Calculated properties

Q: What does DFT (PBEsol) give for MgSiNSb in P3m1 (-2% uniaxial strain along [0001])?
A: The mean transverse normal strain is 0.282 %.

Task: estimate the DFT (PBE) result for delta-WN (+0.75% uniaxial strain along [11-20]).
Answer: mean transverse normal strain -0.187 %

Q: What does DFT (PBEsol) give for Cu3AsSe4 in I-42m (-0.75% uniaxial strain along [001])?
A: The mean transverse normal strain is 0.292 %.

Q: What does DFT (PBE) give for K3Au3Sb2 in R-3m (+1.5% uniaxial strain along [0001])?
A: The mean transverse normal strain is -0.497 %.

Q: What does DFT-LDA give for wurtzite ZnO in P63mc (-1% uniaxial strain along [1-100])?
A: The mean transverse normal strain is 0.372 %.

Q: What does DFT (PBEsol) give for HfTaSi2 in R-3m (-1% uniaxial strain along [11-20])?
A: The mean transverse normal strain is 0.398 %.

Q: What does DFT (PBEsol) give for Ta2N in P-3m1 (-1.2% uniaxial strain along [0001])?
A: The mean transverse normal strain is 0.469 %.

Task: estimate the DFT (PBEsol) result for ordered CdS0.25Se0.25Te0.5 in P3m1 (+2% uniaxial strain along [0001]).
Answer: mean transverse normal strain -0.631 %